Calculated properties

DFT-PBEsol gives WMo2N3 (P-3m1, No. 164) ((0001)-plane biaxial strain: +1.6%, cell clamped out of plane) an electronic density of states near the Fermi level (within about 0.4 eV) of 0.476 states/eV per atom, a strain-induced change in total energy of 12.65 meV/atom and a mean in-plane normal stress in the tension-positive convention of 12.88 GPa.
DFT-r2SCAN predicts that Ta7NbC2N2 (Pm, No. 6) ((010)-plane biaxial strain: -3.6%, cell clamped out of plane) has an electronic density of states near the Fermi level (within about 0.4 eV) of 0.337 states/eV per atom, a strain-induced change in total energy of 80.56 meV/atom and a mean in-plane normal stress in the tension-positive convention of -28.65 GPa.
DFT-PBE gives TiZr2 (P63/mmc) an electronic density of states near the Fermi level (within about 0.4 eV) of 1.798 states/eV per atom, a spin polarization around the Fermi energy of -3.98 % and a highest spin magnetic moment among all atomic sites of 0.719 μB.
DFT-r2SCAN predicts that TaCr5N6 (P-6m2, No. 187) ((0001)-plane biaxial strain: -1.5%) has an electronic density of states near the Fermi level (within about 0.4 eV) of 0.626 states/eV per atom.
DFT-PBE predicts that SrLa (Cmmm, No. 65) has an electronic density of states near the Fermi level (within about 0.4 eV) of 1.640 states/eV per atom.
DFT-PBE predicts that CoP3 (Im-3) (remark: doubtful) has an electronic density of states near the Fermi level (within about 0.4 eV) of 0.056 states/eV per atom.
DFT-PBE gives WMo2VTe8 (Pm, No. 6) an electronic density of states near the Fermi level (within about 0.4 eV) of 0.359 states/eV per atom.
DFT-PBEsol gives Ta3VC4 (P2_1/m, No. 11) an electronic density of states near the Fermi level (within about 0.4 eV) of 0.381 states/eV per atom.